Simulation summary

Nb₃InC [No. 63] by r2SCAN meta-GGA → calculated band gap 0.00 eV
Ba3Au8Ga3 [C2/m] by r2SCAN meta-GGA → plasma frequency 3.36 eV, rms Fermi velocity 4.46 ×10⁵ m/s, resistivity times mean free path 21.9 ×10⁻¹⁶ Ω m², lowest plasma frequency 2.60 eV, highest plasma frequency 4.08 eV, resistivity times mean free path along best axis 15.2 ×10⁻¹⁶ Ω m²
CoP₄O₁₂ [No. 15] by r2SCAN+U → electrons per atom (filled shells, Co 3d) 6.7, band centre from the valence band top (filled shells, Co 3d) -4.56 eV, electrons per atom (filled shells, P 3p) 1.1, band centre from the valence band top (filled shells, P 3p) -5.75 eV, electrons per atom (filled shells, O 2p) 4.9, band centre from the valence band top (filled shells, O 2p) -2.94 eV
AuAsTe₂ [No. 3] by HSE06 hybrid DFT → calculated band gap 0.90 eV